Computed values

Calculations on the reaction SiCl3CH3(g) → SiCl2CH3* + Cl* (dissociative adsorption) at two neighbouring top atoms (bare Si and bare Si) on otherwise H-covered 4H-SiC(0001) (0.98 nm² cell) with ωB97M-V//r²SCAN+rVV10 (remark: r2SCAN+rVV10 missed its lab check on barriers; a spin crossing wasn't calculated) yield a reverse activation barrier E_a(rev) of 2.50 eV.

Calculations on the reaction PH3(g) → PH2* + H* (dissociative adsorption) at the two atoms of one dimer (bare Si and bare Si) on clean Si(001)-(2×1) (2.36 nm² cell) with r²SCAN+rVV10 yield a ZPE correction to the activation barrier, relative to the adsorbed state of -0.10 eV, a difference in zero-point energy between the transition state and the separated reactants of 0.00 eV, a change in the pre-reaction adsorption energy on including ZPE of 0.10 eV and a zero-point correction to ΔE_rxn, from the separated reactants to the product of 0.06 eV.

With r²SCAN+rVV10 with HSE06 band edges + a polaron self-interaction correction, we obtain for copper substituting for arsenic (CuAs) in monoclinic As2Se3 (on the 4e site with 3 Se neighbours at a mean 2.43 Å, in the growth that favours it most, with chemical potentials relative to the elements of -0.31 eV for Cu and -0.24 eV for As) (remark: not checked against measurements) a defect formation energy ΔH_D,q (q = -1, E_F = E_V) of 2.00 eV and a defect formation energy at mid-gap of 1.00 eV.

Calculations on gaseous VO(OMe)3 (name: trimethoxooxovanadium) with ωB97X-D3(BJ) yield a V Hirshfeld charge of 0.62 e, a partial charge (Hirshfeld) of the lone O on central V of -0.31 e and a Hirshfeld charge summed over the atoms of a single methoxo ligand of -0.11 e.

With PBEsol, we obtain for Cl solute at the Σ11 (113)/[1-10] symmetrical tilt grain boundary of bcc Mo (one solute atom per 0.99 nm²) (remark: only its sign in r2SCAN was checked against measurements) an effect of solute on work of separation, per solute atom, Rice-Wang (positive = cohesion-enhancing, negative = embrittling), ground-state solute site on either fracture surface of -3.72 eV.

Calculations on a C atom (in C11H24HfN3; bonded to H, 2 C and Hf; one of 5 alike) of reacted HfCp(NMe2)3 (turned into C11H24HfN3 (with H from the slab, on O)) on (-111)-oriented monoclinic ZrO2 after surface hydroxylation (4.5 × 10¹⁴ OH/cm² in bridging sites) (coverage 0.75 per nm²) with r²SCAN+rVV10 (remark: other products may be lower) yield a bond distance R(C–H) of 1.08 angstrom, a lower end of the C–C bond-length range of 1.41 angstrom, a maximum bond distance r_max(C–C) of 1.42 angstrom, a bond distance R(C–Hf) of 2.53 angstrom and a vertical distance above the highest heavy atom of the adsorbate-free surface of 5.2 angstrom.

With r2SCAN, we obtain for Ir_i in amorphous Al2O3 (charge +1, Fermi level at mid-gap, mean over cells' lowest sites) (remark: not checked against measurements; a learned potential made the glass; the glass settled further in some cells) an E_sol vs. bulk Ir of 4.10 eV and an incorporation energy relative to an isolated Ir atom of -3.00 eV.

With HISS, we obtain for O_i point defect near the interface of a-Al2O3 on a-InGaZnO4 (2.3 Å into the amorphous InGaZnO4 from interface 1, bonded to 2 O at charge +2, bonded to 2 Ga + 1 Zn at charge -2, Fermi level at the VBM of amorphous InGaZnO4, against O2 molecules) (remark: one site in one model; the defect moves or rebonds away from this site; not converged with the cell's size; not checked against measurements) a formation energy (q = -1) of 3.05 eV.

Calculations on interstitial Fe in α-Al2O3 [R-3c] (charge +3, spin 1/2, about Ci symmetry, nucleus: O with 1 Fe at 1.89 Å and 4 Al at 1.90 to 2.14 Å, 1.89 Å from the atom with the most spin, mean of 2 alike) with PBEsol on HSE06 geometries (remark: the sign means little, as η is near 1) yield a ¹⁷O quadrupolar coupling constant C_Q of -3.17 MHz.

With HSE06 on r²SCAN geometries, we obtain for an O atom (bonded to 3 In and 1 Zn; 3.38 Å from the defect) at interstitial H (charge -1; as H on metal; nearest metals Zn at 1.7 Å, In at 1.8 Å, Zn at 3.0 Å, In at 3.2 Å and In at 3.3 Å) in a-In-Zn-O (cation ratio In:Zn = 2:1) (remark: such values missed their lab check; a learned potential made the glass; usually not the lowest form at this charge) a ¹⁷O quadrupolar coupling constant C_Q of 3.35 MHz.

Calculations on a surface Si atom (bonded to 4 Ni and Si, and to Cr of the adsorbate; 0.2 Å above the adsorbate-free surface's top heavy atom) beside reacted Cr(CO)6 (split into C5CrO5 (on Ni and Si) and CO (on Ni)) on clean NiSi(010) (Pnma setting, b the shortest axis) (coverage 0.89 per nm²) with RPBE ΔSCF on r²SCAN+rVV10 geometries (remark: its lab check passed, but had no case like this; the thin slab distorts; the surface is metastable, as it has a lower form; other products may be lower) yield an E_B(Si 2p3/2) (E_F = 0, calibrated to one experimental line) of 99.58 eV and an E_B(Si 2p3/2) − E_B(substrate Si 2p3/2) of -0.10 eV.

Calculations on Ti-substituted BaTiO3 perovskite (1 Ti replacing Ba, 1 Ba vacancy, 8-f.u. cell) (lowest arrangement found, stress-free, space group Pm, pseudocubic axes a ≤ b ≤ c) with PBEsol (remark: the same calculation in PBEsol on the r2SCAN+rVV10 structure missed its lab check) yield an ion-clamped dielectric constant in the a direction of 5.72, a b-axis optical permittivity of 5.74 and a c-axis electronic dielectric constant of 4.97.